DFT-r2SCAN predicts that Ti3Si in I-42m, tetragonal has a mass per unit volume of 4.40 g/cm3, a ΔE vs. competing phases of 50 meV per atom, a cohesive energy of 5.17 eV atom⁻¹ and a DOS(EF) of 0.95 per eV per atom.
r²SCAN+rVV10 predicts that YAu2InSe5 in P-1 has a ΔE vs. competing phases of 32 meV per atom.